DFT results

Q: What does r²SCAN give for the (110) surface of Ta2MoFe (Fm-3m) (4.4 Å film)?
A: The work function φ is 4.42 eV.